Formula & Space group & Method & Remark & Result & experiment \\
\hline
MgMn$_2$O$_4$ & I4$_1$/amd, #141 & r2SCAN+U & - & largest atomic moment 3.33 μB; magnetisation 0.00 T; lead of parallel spins over the best other order -46 meV per magnetic atom & MgMn2O4 (phase not stated): saturation moment per atom 0.029 μB (4.2 K, approximate) \\
Ca$_3$CuFe$_{12}$Ti$_{16}$O$_{48}$ & P1, #1 & r2SCAN+U & the magnetic order is undecided & largest atomic moment 3.97 μB; magnetisation 0.10 T; lead of parallel spins over the best other order -1 meV per magnetic atom & - \\
Y$_2$IrO$_6$ & P2$_1$/c, #14 & r2SCAN+rVV10 & - & largest atomic moment 1.11 μB; magnetisation 0.00 T; lead of parallel spins over the best other order -36 meV per magnetic atom & - \\
CoSn$_3$Ge$_8$Te$_{12}$ & P1, #1 & r²SCAN & - & largest atomic moment 2.16 μB; magnetisation 0.00 T; size of the spin polarisation at Fermi level 0.00 %; lead of parallel spins over the best other order -8 meV per magnetic atom & - \\
CaTiF$_5$ & C2/c, #15 & r²SCAN & the magnetic order is undecided & largest atomic moment 0.69 μB; magnetisation 0.11 T; lead of parallel spins over the best other order 0.0 meV per magnetic atom & - \\
ZrCoSi & Pnma, #62 & r²SCAN & the magnetic order is undecided & largest atomic moment 0.85 μB; magnetisation 0.21 T; size of the spin polarisation at Fermi level 15 %; lead of parallel spins over the best other order 1 meV per magnetic atom & - \\
Fe3Pd & Fm-3m & r²SCAN & - & largest atomic moment 3.17 μB; magnetisation 2.09 T; size of the spin polarisation at Fermi level 57 %; lead of parallel spins over the best other order 171 meV per magnetic atom & - \\
W$_{10}$O$_{29}$ & P2/m, #10 & r2SCAN+U+rVV10 & the magnetic order is undecided & largest atomic moment 0.09 μB; magnetisation 0.00 T; size of the spin polarisation at Fermi level 14 %; lead of parallel spins over the best other order 4 meV per magnetic atom & - \\
Fe$_6$SiB$_2$ & Immm, #71 & r²SCAN & - & largest atomic moment 2.53 μB; magnetisation 1.76 T; size of the spin polarisation at Fermi level 39 %; lead of parallel spins over the best other order 95 meV per magnetic atom & - \\
SmCoGe & Pnma, #62 & r²SCAN & 4f moments left out & largest atomic moment 1.45 μB; magnetisation 0.00 T; size of the spin polarisation at Fermi level 0.00 %; lead of parallel spins over the best other order -67 meV per magnetic atom & - \\
Li$_2$NiSnO$_4$ & P2/m, #10 & r2SCAN+U & - & largest atomic moment 1.69 μB; magnetisation 0.00 T; lead of parallel spins over the best other order -3 meV per magnetic atom & - \\
Hf$_4$Co$_2$In$_5$ & Pbam, #55 & r²SCAN & - & largest atomic moment 1.06 μB; magnetisation 0.00 T; size of the spin polarisation at Fermi level 0.00 %; lead of parallel spins over the best other order -43 meV per magnetic atom & - \\
YbAu$_3$ & Pmmn, #59 & r2SCAN+rVV10 & the magnetic order is undecided & largest atomic moment 0.34 μB; magnetisation 0.00 T; size of the spin polarisation at Fermi level 0.00 %; lead of parallel spins over the best other order -1 meV per magnetic atom & - \\
layered perovskite Sr$_2$MoO$_4$ & I4/mmm, #139 & r²SCAN & - & largest atomic moment 0.85 μB; magnetisation 0.00 T; size of the spin polarisation at Fermi level 0.00 %; lead of parallel spins over the best other order -72 meV per magnetic atom & - \\
Cu4O(AsO4)2 & P-1 & r²SCAN & - & largest atomic moment 0.66 μB; magnetisation 0.00 T; lead of parallel spins over the best other order -20 meV per magnetic atom & - \\
Ca23MnHf4O32 & Cmmm & r2SCAN0 & the magnetic order is undecided & largest atomic moment 4.41 μB; magnetisation 0.07 T & - \\
ZnMnGeO$_4$ & Pnma, #62 & r2SCANh & - & largest atomic moment 4.22 μB; magnetisation 0.00 T; lead of parallel spins over the best other order -18 meV per magnetic atom & - \\
Y4N3 & R-3m & r²SCAN & the magnetic order is undecided & largest atomic moment 0.10 μB; magnetisation 0.02 T; size of the spin polarisation at Fermi level 7 % & - \\
Er6MnBi2 & P-62m & r2SCAN+rVV10 & 4f moments left out & largest atomic moment 3.61 μB; magnetisation 0.05 T; size of the spin polarisation at Fermi level 17 %; lead of parallel spins over the best other order 59 meV per magnetic atom & - \\
Cu$_{24}$PtTi$_3$Mo$_4$Se$_{32}$ & Cm, #8 & r²SCAN & the magnetic order is undecided & largest atomic moment 0.22 μB; magnetisation 0.02 T; lead of parallel spins over the best other order 3 meV per magnetic atom & - \\
MnFe$_8$ & Fmmm, #69 & r²SCAN & - & largest atomic moment 3.10 μB; magnetisation 0.00 T; size of the spin polarisation at Fermi level 0.00 %; lead of parallel spins over the best other order -6 meV per magnetic atom & - \\
Sc$_5$Ge$_2$Te$_2$ & Cmce, #64 & r²SCAN & the magnetic order is undecided & largest atomic moment 0.38 μB; magnetisation 0.12 T; size of the spin polarisation at Fermi level 13 %; lead of parallel spins over the best other order 3 meV per magnetic atom & - \\
cubic Laves phase GdIr$_2$ & - & r²SCAN & - & largest atomic moment 7.11 μB; magnetisation 1.52 T; size of the spin polarisation at Fermi level 14 %; lead of parallel spins over the best other order 18 meV per magnetic atom & saturation moment per atom 2.3 μB (MgCu2 type, 0 K) \\
Y$_{15}$MoO$_{18}$(O$_2$)$_7$ & Cm, #8 & r²SCAN & the magnetic order is undecided & largest atomic moment 0.41 μB; magnetisation 0.02 T; lead of parallel spins over the best other order 0.0 meV per magnetic atom & - \\
Ba$_{15}$VP$_{48}$ & P1, #1 & r2SCAN+rVV10 & the magnetic order is undecided & largest atomic moment 2.42 μB; magnetisation 0.02 T; lead of parallel spins over the best other order 0.0 meV per magnetic atom & - \\
BaTb$_2$NiO$_5$ & Immm, #71 & r2SCAN+U & 4f moments left out & largest atomic moment 1.61 μB; magnetisation 0.00 T; lead of parallel spins over the best other order -57 meV per magnetic atom & - \\
LiMg$_{24}$Ni$_7$O$_{32}$ & P4/mmm, #123 & r²SCAN & - & largest atomic moment 1.57 μB; magnetisation 0.02 T; lead of parallel spins over the best other order -130 meV per magnetic atom & - \\
ZnMnO(PO$_4$) & C2/c, #15 & r2SCAN+U & - & largest atomic moment 3.30 μB; magnetisation 0.00 T; lead of parallel spins over the best other order -2 meV per magnetic atom & - \\
FeGa$_{35}$N$_{36}$ & P3m1, #156 & r²SCAN & - & largest atomic moment 3.61 μB; magnetisation 0.00 T; lead of parallel spins over the best other order -4 meV per magnetic atom & - \\
Mn3Os13 & Amm2 & r²SCAN & - & largest atomic moment 3.23 μB; magnetisation 0.10 T; size of the spin polarisation at Fermi level 9 %; lead of parallel spins over the best other order -138 meV per magnetic atom & - \\
Mn$_4$Co$_5$Ga & P4/mmm, #123 & r²SCAN & - & largest atomic moment 3.15 μB; magnetisation 0.00 T; size of the spin polarisation at Fermi level 0.00 %; lead of parallel spins over the best other order -6 meV per magnetic atom & - \\
MnAl5 & P-62m & r²SCAN & - & largest atomic moment 2.89 μB; magnetisation 0.00 T; size of the spin polarisation at Fermi level 0.00 %; lead of parallel spins over the best other order -199 meV per magnetic atom & - \\